Calculated properties

TaN (tantalum(III) nitride) [P-6m2, No. 187], V_N–P complex, 6 Ta and 8 N around the P atom, energy to form the vacancy counted, P2 gas as the P source, removed N placed in a pure N reservoir | RPBE on rescaled r2SCAN geometries (remark: not checked against measurements) | heat of solution without zero-point correction: 1.91 eV | energy of solution corrected for zero-point vibrations using r2SCAN frequencies: 1.98 eV
added B atom in a-Ti35Al15N50, largest-void insertion with ionic relaxation, mean of the per-site values | RPBE on r2SCAN geometries (remark: not checked against measurements; a learned potential made the glass; the glass settled further at some sites) | incorporation energy with respect to bulk B: 0.63 eV
TiSi2 [Fddd], V on Si's site | optB86b-vdW on r2SCAN geometries (remark: not checked against measurements) | heat of solution of vanadium (references: bulk V and bulk Si): 1.24 eV
V2AlC [P63/mmc], Sc on V's site | PBEsol on r2SCAN geometries (remark: not checked against measurements) | heat of solution of scandium (references: bulk Sc and bulk V): 0.53 eV
Si-rich a-SiN:H (13% H) containing one added Ag atom, charge state -1, EF at midgap, averaged over the lowest-energy site of each cell | HSE06 on r2SCAN geometries (remark: not checked against measurements; the glass is a bond-switching model) | incorporation energy relative to an isolated Ag atom: -0.63 eV
CoSi2 [Fm-3m], interstitial Ga | optB86b-vdW on r2SCAN geometries (remark: not checked against measurements; a lower, disordered structure isn't counted; it pushes an atom of Co off its site) | E_sol(Ga) vs. bulk Ga: 1.78 eV
Ti2AlC [P6_3/mmc, No. 194], substitutional Bi impurity at the Al site | RPBE on r2SCAN geometries (remark: not checked against measurements) | heat of solution of bismuth (references: bulk Bi and bulk Al): 0.00 eV
added Fe atom in a-Si3N4, charge state 0, ground-state site in each structural model, averaged over models | DD-PBE0 on r2SCAN geometries (remark: not checked against measurements; a learned potential made the glass; the guest binds to a flaw of the glass in some cells; charge or spin leaves the guest in some cells; an electronic state is unsure) | incorporation energy relative to an isolated Fe atom: -2.52 eV